Computed values

We ran r²SCAN on Ca₂PtZn₂ in C2/m and found that its reflectivity for light of wavelength 450 nm is 54 %, its reflectivity for light of wavelength 550 nm is 55 %, its reflectivity for light of wavelength 633 nm is 54 % and its reflectivity for light of wavelength 650 nm is 57 %.
We ran r2SCAN+U on K₂TiF₅ in Pnma and found that its spontaneous magnetization is 0.096 T.
When Hf₂ZrAu₆ in C2/m is calculated with r²SCAN, the ⟨ε2^inter⟩ (800–2500 nm) is 29.
When SrNiIrSn₂ in P4/nmm is calculated with r²SCAN, the D_calc is 8.80 g cm⁻³.
When C26H40P2 in P-1 is calculated with r2SCAN+rVV10, the average partial charge on carbon by Bader partitioning is -0.14 e, the average partial charge on hydrogen by Bader partitioning is 0.01 e and the average partial charge on phosphorus by Bader partitioning is 1.50 e.
We ran r2SCAN+U+rVV10 on Tl₂VBr₄Cl₂ in C2/m and found that its average spin moment ms per V site including the moments it induces is 1 Bohr magnetons.
When Mg2RuRhAs2 in Ibam is calculated with r²SCAN, the ε2^inter(0.5 eV) is 39, the ε2^inter(0.75 eV) is 25, the ε2^inter(1 eV) is 21, the ε2^inter(1.25 eV) is 18, the ε2^inter(1.5 eV) is 13 and the ε2^inter(2 eV) is 11.
We ran r2SCAN+rVV10 on NHS₂O₄F₂ in P2₁ and found that its bulk modulus B is 15 GPa.
When Ti₅VC₃ in C2/m is calculated with r²SCAN, the Ti 3d electron count per atom (filled states) is 2.8, the occupied Ti 3d band center relative to the Fermi level is -1.92 eV, the V 3d electron count per atom (filled states) is 3.8, the occupied V 3d band center relative to the Fermi level is -1.82 eV, the C 2p electron count per atom (filled states) is 3.4 and the occupied C 2p band center relative to the Fermi level is -3.52 eV.
We ran r²SCAN on PdSnF₆ in R3̄ and found that its bulk modulus B is 26 GPa.
When Ti2NiIr in Fmmm is calculated with r²SCAN, the spectral position of the reflectivity minimum is 590 nm and the dip reflectivity R_dip is 45 %.
We ran r²SCAN on Ni5Pt2Zn2 in P-1 and found that its spontaneous magnetization is 0.33 T and its spin polarisation P(EF) is -55 %.